Q: What does PBEsol give for a nanosheet of HfPtS₄ (P2/m, #10) (3 layers)?
A: The valence band maximum below the vacuum level is 6.0 eV.

Q: What does PBEsol give for a substitutional Sb impurity at the Ge site in SiGe (Pnma, #62) (1 in 16)?
A: The theoretical ε(lowest unoccupied) − ε(highest occupied) is 0.000 eV.

Q: What does PET-OMAD-S (machine-learned potential) give for Hf₃Zr₂C₅ (R-3m, #166)?
A: The heat of formation is -1.0 eV per atom.

Q: What does PW91 give for the (10-10) surface of L11 PtCu (R-3m) (6.3 Å film) (remark: doubtful: it includes the strain energy of another functional's geometry)?
A: The surface energy per unit area is 1.7 J/m2.

Q: What does PET-OMAD-S (machine-learned potential) give for Si₃GeSn₂ (Imm2, #44)?
A: The bulk modulus K is 62 GPa.

Task: estimate the HSE06@PBE result for SrCd₂P₂(0001) (P-3m1, #164) (7.3 Å film).
Answer: valence band maximum below the vacuum level 4.6 eV

Task: estimate the PBE result for Mg₃Ru₂(001) (P4₁32, #213) (3.5 Å film).
Answer: work function 3.9 eV

Task: estimate the PBE result for Ti2N2O (Cmc21) (remark: doubtful).
Answer: directionally averaged hole effective mass (harmonic mean) 1.826 m0

Q: What does r2SCAN give for a substitutional In impurity at the Mg site in MgSc₄CdAl₂ (R-3m, #166) (1 in 4)?
A: The substitution energy is -0.8 eV.

Q: What does PBEsol give for a neutral P-on-In antisite in luzonite-type Ga₃InP₄ (32-atom cell, from the pure elements)?
A: The defect formation energy is 2.2 eV.

Task: estimate the MACE-MPA-0 (machine-learned potential) result for the (110) surface of HfZrZn (I4mm) (6.8 Å film).
Answer: surface energy per unit area 1.6 J/m2

Q: What does rVV10 give for SnTiO₄(110) (I4₁md, #109) (9.5 Å film)?
A: The valence band maximum below the vacuum level is 7.9 eV.